Simulation summary

## Sc6CuI10 [P-1]
r2SCAN+rVV10 results
mean atoms-in-molecules (AIM) basin volume for Cu: 30.7 Å3
mean atoms-in-molecules (AIM) basin volume for Sc: 12.4 Å3
mean atoms-in-molecules (AIM) basin volume for I: 43.6 Å3

## Tl5Tb3 [Cmcm]
r2SCAN results
L*: 81
CIE 1976 a* coordinate: 1
color parameter b*: 2
C*: 2